With DFT (r2SCAN), we obtain for MnPt4Cu3 (I4/mmm) a calculated density of 15.48 g/cm3, an energy above the lowest-energy combination of other phases of 7 meV per atom, a cohesive energy of 5.04 eV/atom and a density of states at the Fermi level of 0.41 per eV per atom.

Calculations on orthorhombic AsSc4Te3 (Cmmm, #65) with r2SCAN+rVV10 yield a calculated density of 5.50 g/cm3, an energy above the lowest-energy combination of other phases of 49 meV per atom, a cohesive energy of 4.82 eV/atom and a density of states at the Fermi level of 0.54 per eV per atom.

Calculations on Y2ReAl3 (R-3m) with DFT (r2SCAN) yield a calculated density of 6.36 g/cm3, an energy above the lowest-energy combination of other phases of 50 meV per atom, a cohesive energy of 4.88 eV/atom and a density of states at the Fermi level of 0.59 per eV per atom.

With DFT (r2SCAN), we obtain for LaGaTe2 (Pmc21) a calculated density of 6.05 g/cm3, an energy above the lowest-energy combination of other phases of 57 meV per atom, a cohesive energy of 4.06 eV/atom and a density of states at the Fermi level of 0.08 per eV per atom.

With DFT (r2SCAN), we obtain for triclinic Gd4O12Zr3 (P-1, #2) a calculated density of 6.99 g/cm3, an energy above the lowest-energy combination of other phases of -25 meV per atom and a cohesive energy of 7.31 eV/atom.

With r2SCAN+rVV10, we obtain for tetragonal Ga2NY4 (I4/mmm, #139) a calculated density of 5.23 g/cm3, an energy above the lowest-energy combination of other phases of 89 meV per atom, a cohesive energy of 5.00 eV/atom and a density of states at the Fermi level of 0.44 per eV per atom.

Calculations on orthorhombic Ba7Cu24MgO32 (Fmm2, #42) with hybrid DFT (HSE06) yield a calculated density of 5.32 g/cm3 and an energy above the lowest-energy combination of other phases of 37 meV per atom.

With DFT (r2SCAN), we obtain for orthorhombic GaPSr (Pnma, #62) a calculated density of 4.29 g/cm3, an energy above the lowest-energy combination of other phases of 13 meV per atom, a cohesive energy of 3.62 eV/atom and a density of states at the Fermi level of 0.03 per eV per atom.

Calculations on tetragonal AlTc2 (I4/mmm, #139) with DFT (r2SCAN) yield a calculated density of 8.87 g/cm3, an energy above the lowest-energy combination of other phases of -112 meV per atom, a cohesive energy of 5.83 eV/atom and a density of states at the Fermi level of 0.57 per eV per atom. Experimentally, it has a density of 8.895 g/cm³ (X-ray).

Calculations on PbCN2 (Pnma) with r2SCAN+rVV10 yield a calculated density of 6.61 g/cm3, an energy above the lowest-energy combination of other phases of 53 meV per atom and a cohesive energy of 5.07 eV/atom. In experiments on it, the density is 6.6 g/cm³ (293 K).

Calculations on monoclinic Ni2TaTe3 (P21/m, #11) with r2SCAN+rVV10 yield a calculated density of 8.25 g/cm3, an energy above the lowest-energy combination of other phases of 2 meV per atom, a cohesive energy of 4.62 eV/atom and a density of states at the Fermi level of 0.38 per eV per atom.

Calculations on hexagonal InN3Zr4 (P63/mmc, #194) with DFT (r2SCAN) yield a calculated density of 7.36 g/cm3, an energy above the lowest-energy combination of other phases of -3 meV per atom, a cohesive energy of 6.53 eV/atom and a density of states at the Fermi level of 0.25 per eV per atom.

With DFT (r2SCAN), we obtain for hexagonal AsNi2 (P-62m, #189) a calculated density of 8.70 g/cm3, an energy above the lowest-energy combination of other phases of 38 meV per atom, a cohesive energy of 4.27 eV/atom and a density of states at the Fermi level of 0.68 per eV per atom.

Calculations on hexagonal Sb3ZnZr5 (P63/mcm, #193) with DFT (r2SCAN) yield a calculated density of 7.79 g/cm3, an energy above the lowest-energy combination of other phases of -66 meV per atom, a cohesive energy of 4.97 eV/atom and a density of states at the Fermi level of 0.42 per eV per atom.

With DFT (r2SCAN), we obtain for rhombohedral ordered CdTe0.8S0.2 (R3m, #160) a calculated density of 5.54 g/cm3, an energy above the lowest-energy combination of other phases of 32 meV per atom and a cohesive energy of 2.32 eV/atom.

With DFT (r2SCAN), we obtain for orthorhombic BeGd2O5Sr (Pna21, #33) a calculated density of 7.50 g/cm3, an energy above the lowest-energy combination of other phases of 17 meV per atom and a cohesive energy of 6.47 eV/atom.

Calculations on tetragonal RhSn4Sr (I4/mcm, #140) with r2SCAN+rVV10 yield a calculated density of 7.00 g/cm3, an energy above the lowest-energy combination of other phases of 71 meV per atom, a cohesive energy of 4.07 eV/atom and a density of states at the Fermi level of 0.44 per eV per atom.

Calculations on Ca3PI3 (I4132) with DFT (r2SCAN) yield a calculated density of 3.72 g/cm3, an energy above the lowest-energy combination of other phases of -17 meV per atom and a cohesive energy of 3.67 eV/atom.

Calculations on tetragonal LiO8Se2Y (I-4, #82) with DFT (r2SCAN) yield a calculated density of 4.57 g/cm3, an energy above the lowest-energy combination of other phases of 28 meV per atom and a cohesive energy of 4.44 eV/atom.

With rev-vdW-DF2, we obtain for trigonal zinc pertechnetate (ZnTc2O8) (P-3m1, #164) a calculated density of 3.67 g/cm3 and an energy above the lowest-energy combination of other phases of -79 meV per atom.

With DFT (r2SCAN), we obtain for orthorhombic Ag2Pu (Immm, #71) a calculated density of 11.81 g/cm3, an energy above the lowest-energy combination of other phases of 59 meV per atom, a cohesive energy of 3.10 eV/atom and a density of states at the Fermi level of 0.76 per eV per atom.

Calculations on ZrPd4Au4 (I4/mmm) with DFT (r2SCAN) yield a calculated density of 14.51 g/cm3, an energy above the lowest-energy combination of other phases of 20 meV per atom, a cohesive energy of 4.39 eV/atom and a density of states at the Fermi level of 0.23 per eV per atom.

Calculations on Lu3Ga5O12 garnet with DFT (r2SCAN) yield a calculated density of 7.85 g/cm3, an energy above the lowest-energy combination of other phases of -24 meV per atom and a cohesive energy of 5.85 eV/atom.

With DFT (r2SCAN), we obtain for hexagonal KLiS (P63/mmc, #194) a calculated density of 1.90 g/cm3 and a cohesive energy of 3.17 eV/atom.

With DFT (r2SCAN), we obtain for cubic Mo7SiW24 (Fm-3m, #225) a calculated density of 16.85 g/cm3, an energy above the lowest-energy combination of other phases of 53 meV per atom, a cohesive energy of 7.34 eV/atom and a density of states at the Fermi level of 0.37 per eV per atom.

Calculations on orthorhombic As2Cs2Mn (Ibam, #72) with DFT (r2SCAN) yield a calculated density of 4.26 g/cm3, an energy above the lowest-energy combination of other phases of 91 meV per atom, a cohesive energy of 2.61 eV/atom and a density of states at the Fermi level of 0.43 per eV per atom.

With r2SCAN+rVV10, we obtain for SrMgAg2 (P63/mmc) a calculated density of 5.34 g/cm3, an energy above the lowest-energy combination of other phases of 24 meV per atom, a cohesive energy of 2.73 eV/atom and a density of states at the Fermi level of 0.46 per eV per atom.

With DFT (r2SCAN), we obtain for Ti6SnBi (Pm-3) a calculated density of 6.89 g/cm3, an energy above the lowest-energy combination of other phases of 4 meV per atom, a cohesive energy of 4.47 eV/atom and a density of states at the Fermi level of 0.97 per eV per atom.

With r2SCAN+rVV10, we obtain for orthorhombic CeGaNi2 (Pmma, #51) a calculated density of 8.29 g/cm3, an energy above the lowest-energy combination of other phases of 24 meV per atom, a cohesive energy of 4.79 eV/atom and a density of states at the Fermi level of 0.84 per eV per atom.

Calculations on tetragonal AlNi6Si (P4/mmm, #123) with OFR2 yield a calculated density of 7.95 g/cm3 and a density of states at the Fermi level of 0.72 per eV per atom.

With r2SCAN+rVV10, we obtain for BeSiSb2 (I-42d) (no spin) a calculated density of 4.79 g/cm3 and a cohesive energy of 3.53 eV/atom.

Calculations on cubic Ag3Mg4Rh (Im-3m, #229) with DFT (r2SCAN) yield a calculated density of 6.39 g/cm3, an energy above the lowest-energy combination of other phases of 27 meV per atom, a cohesive energy of 2.88 eV/atom and a density of states at the Fermi level of 0.48 per eV per atom.